| formula | space group | case | theory | remark | result |
|---|---|---|---|---|---|
| Sn2Pb3Si3 | Amm2 | +0.75% biaxial strain in the (001) plane | r2SCAN | - | energy relative to the unstrained structure 0.779 meV atom⁻¹; average in-plane stress (σxx + σyy)/2 (tensile > 0) 0.518 GPa |
| Ca3MgZn3 | Imm2, No. 44 | - | r2SCAN+SOC | doubtful: it includes the strain energy of another functional's geometry | formation energy per atom -0.18 eV atom⁻¹ |
| PuSi2 | Cmmm, No. 65 | - | r2SCAN | - | DOS near EF (about ±0.4 eV) 0.955 states/eV per atom; maximum local spin moment 5.132 μB |
| Pb2HgSeTe2 | I4/mmm, No. 139 | - | OFR2 | doubtful: it includes the strain energy of another functional's geometry | formation energy per atom -0.31 eV atom⁻¹ |